First-principles data

[B1WC] Ca3PIBr2 (P4/mmm): calculated lowest direct band-gap energy E_dir = 2.263 eV
[PBEsol] Sc2ZnSb (Amm2): ΔE_f = -0.65 eV atom⁻¹
[Stillinger-Weber (force field)] Cd2Hg4SeS5 (Cm): atomic volume = 25.5 Å³/atom
[PBEsol] In2Ga4N4SbAs (C2): atomic volume = 18.0 Å³/atom
[WC] NbRh2Zn (I4/mmm): ΔE_f = -0.53 eV atom⁻¹
[HSEsol] In5SnSb3Te (P1), uniaxially strained by -3.6% along [010], zero transverse strain: calculated VBM–CBM gap = 0.25 eV
[r²SCAN+D3(BJ)] Ga2SeS (R3m), ε_biax = +2% in the (0001) plane: atomic volume = 23.5 Å³/atom
[HISS] Nb4Mn (I4/m), ε_biax = +3% in the (001) plane: atomic volume = 17.1 Å³/atom